Simulation summary

Task: estimate the DFT (r2SCAN) result for tetragonal RuNiAgAl2 (space group No. 107) (under biaxial strain of +2.25% in the (001) plane, other dimensions fixed) (remark: doubtful: the average over energy may be far from the value at the Fermi level itself, and can even change the other way).
Answer: average DOS within approximately ±0.2 eV of the Fermi level 0.387 states/eV per atom

Task: estimate the DFT (PBEsol) result for half-Heusler MnCoTe (uniaxially strained by +1.5% along [111]).
Answer: average DOS within approximately ±0.2 eV of the Fermi level 0.419 states/eV per atom, avg. Fermi velocity vF 4.594 10⁵ m/s, spin polarization near the Fermi level 100 %, maximum local spin moment 3.454 μB, strain-induced change in total energy 1.584 meV per atom and uniaxial stress σ (positive in tension) 2.083 GPa

Q: What does DFT (r2SCAN) give for Cu3Ag (space group P-6m2)?
A: The average DOS within approximately ±0.2 eV of the Fermi level is 0.300 states/eV per atom, the avg. Fermi velocity vF is 10.96 10⁵ m/s, the direction-averaged ωp is 8.717 eV, the free-carrier plasma energy in the ab plane is 8.794 eV, the ħω_p,c is 8.560 eV and the orientation-averaged ρλ product is 7.395 10⁻¹⁶ Ω m².

Task: estimate the HISS+SOC result for monoclinic La4Ga4SeS (space group No. 12).
Answer: average DOS within approximately ±0.2 eV of the Fermi level 0.271 states/eV per atom

Q: What does rev-vdW-DF2 give for monoclinic Sn2CSi (space group No. 5)?
A: The average DOS within approximately ±0.2 eV of the Fermi level is 0.306 states/eV per atom.

Task: estimate the rSCAN result for tetragonal Ba2AgAu4Bi3 (space group No. 115).
Answer: average DOS within approximately ±0.2 eV of the Fermi level 0.300 states/eV per atom

Q: What does LAK give for orthorhombic Ti (space group No. 70)?
A: The average DOS within approximately ±0.2 eV of the Fermi level is 1.834 states/eV per atom and the avg. Fermi velocity vF is 2.337 10⁵ m/s.

Task: estimate the MS-B86bl result for tetragonal Ti7Mo (space group No. 123).
Answer: average DOS within approximately ±0.2 eV of the Fermi level 1.899 states/eV per atom